DFT (r2SCAN) predicts that BaMgIn2 (space group R-3m) has a shortest Mg–In bond length of 2.96 angstrom and a shortest Ba–In bond length of 3.65 angstrom.

DFT (r2SCAN) gives CsNaZnH4 (space group P21/m) a shortest Zn–H bond length of 1.63 angstrom, a shortest Na–H bond length of 2.32 angstrom and a shortest Cs–H bond length of 2.89 angstrom.

DFT (r2SCAN) predicts that Mg6Pd2In (space group Immm) has a shortest Mg–Pd bond length of 2.59 angstrom, a shortest Pd–In bond length of 2.78 angstrom and a shortest Mg–In bond length of 2.99 angstrom.

r2SCAN+U predicts that Cu3CdTi4O12 (space group Im-3) has a shortest Cu–O bond length of 1.96 angstrom, a shortest Ti–O bond length of 1.96 angstrom and a shortest Cd–O bond length of 2.61 angstrom.

DFT (r2SCAN) predicts that LiLaOS (space group P4/nmm) has a shortest La–O bond length of 2.36 angstrom and a shortest Li–S bond length of 2.45 angstrom.

DFT (r2SCAN) predicts that ScFe4Ga (space group F-43m) has a minimum Fe–Fe interatomic distance of 2.44 angstrom, a shortest Fe–Ga bond length of 2.87 angstrom and a shortest Sc–Fe bond length of 2.87 angstrom.

DFT (r2SCAN) predicts that zinc tantalate (ZnTa2O6) (space group C2/m) has a shortest Ta–O bond length of 1.80 angstrom and a shortest Zn–O bond length of 1.94 angstrom.

r2SCAN+rVV10 predicts that C16H10BrFO (space group P-1) has a shortest C–H bond length of 1.08 angstrom, a shortest C–O bond length of 1.23 angstrom, a shortest C–F bond length of 1.35 angstrom, a minimum C–C interatomic distance of 1.36 angstrom and a shortest C–Br bond length of 1.90 angstrom.